monoclinic gallia, (In_Ga–Ge_Ga) defect complex, charge +1, on the Ga site with 4 O at 1.84 to 1.87 Å and the Ga site with 6 O at 1.94 to 2.07 Å, atom: In with 6 O at 2.08 to 2.19 Å, part of the defect
functional: r²SCAN ΔSCF
remark: such values missed their lab check, which had only other elements
In 3d core-level binding energy shift relative to substitutional In on the Ga site in charge state 0: 0.43 eV
initial-state contribution to the In 3d core-level shift relative to substitutional In on the Ga site in charge state 0: 0.43 eV
final-state contribution to the In 3d core-level shift relative to In on the Ga site in charge state 0: 0.00 eV